First-principles data

Calculations on the V_Sn⁰ defect in SnSi₃ in P6̄m2, hexagonal (32-atom cell) with r²SCAN yield a density of states within about 0.4 eV of the Fermi energy of 0.141 states/eV per atom. Calculations on the B_N defect (site 2 of 2) in Nb₄CN₃ in Cmmm, orthorhombic (16.7% B) with r²SCAN yield a density of states within about 0.4 eV of the Fermi energy of 0.395 states/eV per atom. With PBE, we obtain for the N_C⁰ defect in Hf₂Zr₂CN₃ in P3̄m1, trigonal (32-atom cell) a density of states within about 0.4 eV of the Fermi energy of 0.262 states/eV per atom. Calculations on the Clᵢ⁰ defect in β-titanium trichloride (24-atom cell) with r2SCAN+rVV10 (remark: doubtful) yield a density of states within about 0.4 eV of the Fermi energy of 0.212 states/eV per atom, a spin polarisation of the electronic states near the Fermi level of -10.34 % and a total spin moment per cell of 0.841 μ_B. With PBE, we obtain for the Cl_Se defect (next to 2 Mo and 1 W) in NbW₂MoSe₈ in Pmm2, orthorhombic (1 in 16) (remark: doubtful: the average over energy may be far from the value at the Fermi level itself, and can even change the other way) a density of states within about 0.4 eV of the Fermi energy of 0.315 states/eV per atom. With PBE, we obtain for AlW₂Mo₃ in Pm, monoclinic a density of states within about 0.4 eV of the Fermi energy of 0.543 states/eV per atom. With PBE, we obtain for the Sb_Ge defect in MoAlGe in P3₂12, trigonal (1 in 9) a density of states within about 0.4 eV of the Fermi energy of 0.485 states/eV per atom. With PBE, we obtain for the Ga_Pd defect in Pd (palladium) in Fm3̄m, cubic (1 in 27) (remark: doubtful) a density of states within about 0.4 eV of the Fermi energy of 1.422 states/eV per atom. Calculations on a neutral C interstitial in Ti2AlN in P63/mmc (32-atom cell) with r²SCAN yield a density of states within about 0.4 eV of the Fermi energy of 0.448 states/eV per atom. Calculations on the As_Si defect (next to 2 Co, 2 Ni and 6 Si) in CoNi₃Si₈ in Pmmm, orthorhombic (12.5% As) with PBEsol yield a density of states within about 0.4 eV of the Fermi energy of 0.283 states/eV per atom. With PBEsol, we obtain for a neutral Ru vacancy in Ba3ZrRu2O9 in P63/mmc (30-atom cell) a density of states within about 0.4 eV of the Fermi energy of 0.533 states/eV per atom. With PBE, we obtain for the V_Ge⁰ defect in A15 niobium-germanium (32-atom cell) a density of states within about 0.4 eV of the Fermi energy of 1.121 states/eV per atom. Calculations on the Mg_Hg defect in PtHg₄ in Im3̄m, cubic (25% Mg) with rSCAN yield a density of states within about 0.4 eV of the Fermi energy of 0.190 states/eV per atom. Calculations on a neutral W vacancy in W2Ta3 in Fmmm (35-atom cell) with PBEsol yield a density of states within about 0.4 eV of the Fermi energy of 0.934 states/eV per atom. Calculations on the Al_Co⁰ defect in CoAl₅ in P2/m, monoclinic (36-atom cell) with PBEsol yield a density of states within about 0.4 eV of the Fermi energy of 0.398 states/eV per atom. With PBE, we obtain for the Pd_Co defect in C15 TiCo₂ in Fd3̄m, cubic (1 in 16) a density of states within about 0.4 eV of the Fermi energy of 1.395 states/eV per atom. With PBE+D3(BJ), we obtain for Fe₃SSe₂ in P3m1, trigonal a density of states within about 0.4 eV of the Fermi energy of 1.020 states/eV per atom, a spin polarisation of the electronic states near the Fermi level of -8.79 % and a maximum atom-resolved spin moment of 2.379 μ_B. With r²SCAN, we obtain for the Fe_Co⁰ defect in FeCoPd in Imm2, orthorhombic (27-atom cell) a density of states within about 0.4 eV of the Fermi energy of 0.757 states/eV per atom, a spin polarisation of the electronic states near the Fermi level of -67.08 %, a total spin moment per cell of 46.78 μ_B and a maximum atom-resolved spin moment of 3.020 μ_B. Calculations on the V_Ni⁰ defect in NiAsP in Pca2₁, orthorhombic (24-atom cell) with PBE+rVV10L yield a density of states within about 0.4 eV of the Fermi energy of 0.362 states/eV per atom. Calculations on the Cl_O defect (next to 1 Ti and 2 V) in TiVO₄ in Pmn2₁, orthorhombic (6.25% Cl) with LDA yield a density of states within about 0.4 eV of the Fermi energy of 0.347 states/eV per atom, a spin polarisation of the electronic states near the Fermi level of 39.87 %, a total spin moment per cell of 2.873 μ_B and a maximum atom-resolved spin moment of 1.103 μ_B. Calculations on TaMoS₂Te₂ in P6̄m2, hexagonal with PBE yield a density of states within about 0.4 eV of the Fermi energy of 0.556 states/eV per atom. Calculations on the As_Si defect in MoNiSi in F4̄3m, cubic (1 in 8) with PBE yield a density of states within about 0.4 eV of the Fermi energy of 0.989 states/eV per atom, a spin polarisation of the electronic states near the Fermi level of 14.91 %, a total spin moment per cell of 12.97 μ_B and a maximum atom-resolved spin moment of 1.217 μ_B. Calculations on SnMoSe₄ in P6̄m2, hexagonal with LDA yield a density of states within about 0.4 eV of the Fermi energy of 0.329 states/eV per atom. With PBE, we obtain for the Au_Pt defect in Pt (platinum) in Fm3̄m, cubic (1 in 27) (remark: doubtful) a density of states within about 0.4 eV of the Fermi energy of 1.507 states/eV per atom. Calculations on P substituting for N (site 3 of 4) in Hf4Ti3N7 in R-3m (4.76% P) with PBEsol yield a density of states within about 0.4 eV of the Fermi energy of 0.356 states/eV per atom. With LDA (VWN), we obtain for Nb₄Zn₃Al₆Si₃ in Pmm2, orthorhombic a density of states within about 0.4 eV of the Fermi energy of 0.276 states/eV per atom. With PBE, we obtain for the Cd_Pd defect in PdNi in R3̄m, rhombohedral (12.5% Cd) a density of states within about 0.4 eV of the Fermi energy of 1.327 states/eV per atom, a spin polarisation of the electronic states near the Fermi level of -58.85 %, a total spin moment per cell of 7.081 μ_B and a maximum atom-resolved spin moment of 0.820 μ_B. With WC, we obtain for Chevrel-phase Mo₆InSe₈ a density of states within about 0.4 eV of the Fermi energy of 0.542 states/eV per atom. Calculations on siderite (FeCO3) in R-3c with PBEsol yield a density of states within about 0.4 eV of the Fermi energy of 0.632 states/eV per atom, a spin polarisation of the electronic states near the Fermi level of -99.96 % and a maximum atom-resolved spin moment of 3.587 μ_B. Experiment gives it an ordered moment of 5 μB (calcite type, for Fe, neutron diffraction). With PBE, we obtain for a neutral Pb vacancy in KPb2 in Fd-3m (24-atom cell) a density of states within about 0.4 eV of the Fermi energy of 0.447 states/eV per atom. With r²SCAN, we obtain for the V_Hf⁰ defect (site 3 of 3) in HfTiN₂ in C2, monoclinic (36-atom cell) a density of states within about 0.4 eV of the Fermi energy of 0.334 states/eV per atom. With r²SCAN, we obtain for MnFeSb in P-62m a density of states within about 0.4 eV of the Fermi energy of 0.708 states/eV per atom, a spin polarisation of the electronic states near the Fermi level of -31.07 % and a maximum atom-resolved spin moment of 3.683 μ_B.